Computed values

Formula, Symmetry, System, Functional, Remark, Result
MoTlOF2, Imma, "chemically ordered, Imma", RPA@r2SCAN, doubtful: it includes the strain energy of another functional's geometry, relative energy vs. P4/mmm ordering -28.77 meV atom⁻¹
TaRuCu3Pt, R3m, -, r²SCAN, -, length of lattice vector a 4.786 Å; unit-cell edge length c 12.21 Å; mass density 13.74 g/cc; mean nearest-neighbour distance 2.533 Å
CaSn2Te3, Immm, -, DFT-LDA, -, heat of formation -0.77 eV atom⁻¹
ZrAu3, Pmmn, -, SevenNet-0 (machine-learned potential), -, bulk elastic modulus 133 GPa
BaPbScNbO6, R3, -, DD-RSH-CAM, -, calculated E_g^dir 4.983 eV
CrRh6Au, P4/mmm, -, SevenNet-l3i5 (machine-learned potential), without LO-TO splitting, highest-frequency Γ mode without LO–TO splitting 216 cm-1
TiVMn2S8, P-1, -, HSE, -, calculated energy gap 0.00 eV
SiBiSe3, R-3, -, B1WC, -, calculated energy gap 1.49 eV
NaLiZnTe2, I-4m2, -, HSE, -, calculated E_g^dir 2.175 eV
Ti3GeO, Pm-3m, same cell size and shape as Ti3PbO, r²SCAN, -, mean nearest-neighbour distance 2.303 Å; average distance from the Ge site to its 12 nearest neighbors 3.008 Å
Ba2CoHgO4, P2/m, -, r²SCAN, -, cell volume per atom 23.4 Å³ per atom
SrZn7O8, P3m1, -, MS0, -, CBM effective mass 0.20 m_0
SrCaF4, P4/mmm, -3% biaxial strain in the (001) plane, HSE, -, calculated energy gap 9.08 eV
C10F4N4S4, P21/c, same cell size and shape as C10H4N4S4, DFT-LDA, doubtful, hole conductivity effective mass (directional harmonic mean) 1.727 m_0
MnRhNiAl, Pmmm, same cell size and shape as MnRhNiGa, r²SCAN, -, magnetic moment per atom 1.16 Bohr magnetons per atom
Rb2CaCl2Br2, I4/mmm, -, GGA-PBEsol, -, CBM effective mass 0.38 m_0
Rh5Pd, P-3m1, -, HISS, -, electronic DOS in a window of about ±0.2 eV centered on the Fermi energy 0.798 states/eV per atom
Ge2Si5C, P3m1, under an applied pressure of 12 GPa, GFN1-xTB (tight binding), -, cell volume per atom 17.8 Å³ per atom
Ta2Ag2C, R-3m, -, GGA-PBEsol, -, calculated energy gap 0.00 eV
NaZnBi, P4/nmm, -, GGA-PBEsol, -, cell volume per atom 25.4 Å³ per atom
Cs2Ag2HfSe4, C222, -, PET-OMat-S (machine-learned potential), -, cell volume per atom 33.3 Å³ per atom
TiNiAl4, F222, -, DFT-LDA, -, electronic DOS in a window of about ±0.4 eV centered on the Fermi energy 0.739 states/eV per atom
TiVCr2N4, Pmm2, under an applied pressure of 4.5 GPa, WC, doubtful, electronic DOS in a window of about ±0.2 eV centered on the Fermi energy 0.474 states/eV per atom; spin polarisation of the electronic states near the Fermi level -26.34 %; largest single-site spin moment (m_max) 2.070 μ_B
Lu3Ru2Al, P4/mmm, -2.4% biaxial strain in the (001) plane, r²SCAN, -, cell volume per atom 19.1 Å³ per atom